First-principles data

* Sc6TeS4 (space group C2/m, #12): PBEsol K0 90 GPa
* NbS2F2 (space group P-1): rVV10 K0 42 GPa
* CaZnSbH (space group R3m): PBEsol K0 47 GPa
* Pb2SrCaTe4 (space group P2/m, #10): MACE-MPA-0 (machine-learned potential) K0 36 GPa